Crystal & Space group & Case & Theory & Remark & Result & experiment \\
\hline
L12 AuCu3 & Pm-3m & neutral Au vacancy, 32-atom cell & r²SCAN & - & density of states within about 0.4 eV of the Fermi level 0.286 states/eV per atom & - \\
Sb2Te3 & R-3m & sheet, 1 layer & HSE & - & electron affinity 4.09 eV & - \\
Co$_2$RhRu$_2$ & R3m, No. 160 & (11$\bar{2}$0) surface, thickness t = 6.5 Å & GGA-PBEsol & - & net magnetic moment 0.60 μB per atom & - \\
Cd2ZnTe3 & Imm2 & (100) surface, 4.5 Å film & GGA-PBE & - & electron affinity 3.01 eV & - \\
tetragonal tungstic oxide & P4/ncc, No. 130 & (100) surface, thickness t = 5.2 Å & r²SCAN+rVV10 & - & electron affinity 5.52 eV & WO3 (P21/c): electron affinity 6.4 eV \\
AuMn & Pm$\bar{3}$m, No. 221 & Mn$_\text{Au}^{0}$, calculated in a cell of 32 atoms & GGA-PBEsol & - & density of states within about 0.4 eV of the Fermi level 0.684 states/eV per atom; spin polarisation near the Fermi level -10.91 %; net spin moment of the cell 3.863 μB; largest spin moment on one atom 3.766 μB & - \\
GeSiTi & - & (010)-oriented film, about 8 Å thick, orientation given in the ordered crystal's axes, with tantalum in place of the outermost germanium & MS2 & - & work function 3.90 eV & - \\
B$_2$FeNi & Pmn2$_1$, No. 31 & (100) surface, thickness t = 9.2 Å & GGA-PBE & doubtful & density of states within about 0.2 eV of the Fermi level 0.483 states/eV per atom & - \\
Co4HfZrSi4 & C2/m & - & MACE-MPA-0 (machine-learned potential) & - & volume 13.5 Å³ per atom & - \\
MgCdSSe & P3m1 & (11-20) surface, 12.5 Å film & PBE0@PBE & - & ionization potential 6.87 eV & - \\
GaAlO3 & R32 & Ce substituting for Al, 1 in 8 & r²SCAN & - & net spin moment of the cell 1 μB; largest spin moment on one atom 0.886 μB & - \\
H$_2$MgO$_2$ & - & Cd$_\text{Mg}$ in a sheet, 1/7 substitution & GGA-PBEsol & - & lattice constant a 3.191 Å; height between the outermost atoms 4.074 Å; mean distance from the doped site to its 6 nearest neighbours 2.286 Å; change in area per atom 3.416 % & - \\
TiSn3S8 & R-3m & - & HSE & - & calculated widest gap near the Fermi level 1.398 eV; calculated gap between filled and empty levels 1.398 eV & - \\
Br$_5$ClCr$_2$ & - & free-standing 2D crystal & SevenNet-l3i5 (machine-learned potential) & - & formation energy -0.96 eV per atom & - \\
RuCuAl4 & P4/mmm & - & LDA & - & density of states within about 0.4 eV of the Fermi level 0.364 states/eV per atom & - \\
Ni2In3 & P-3m1 & Sn substituting for In (6-fold site), 1 in 18 & GGA-PBE & - & lattice constant a 4.427 Å; lattice constant c 5.382 Å; mean distance from the doped site to its 6 nearest neighbours 2.627 Å; change in volume per atom -0.018 % & - \\